DFT results

| Crystal | System | Method | Remark | ²⁹Si A-tensor principal component of least magnitude [MHz] | ²⁹Si hyperfine parameter A2 (principal values ordered by magnitude) [MHz] | ²⁹Si A-tensor eigenvalue of greatest magnitude [MHz] |
|---|---|---|---|---|---|---|
| 4H-SiC | substitutional Cl impurity at the C site next to a substitutional N impurity at the C site, 4H polytype, charge +1, spin 1/2, on the hexagonal site of C and the hexagonal site of C, about C1 symmetry, nucleus: Si with 4 C at 1.88 to 1.90 Å and 1 Si at 2.64 Å, 2.64 Å from the atom with the most spin | DFT-HSE06 | the isotropic part lacks core polarization | -20.1 | -20.4 | -24.7 |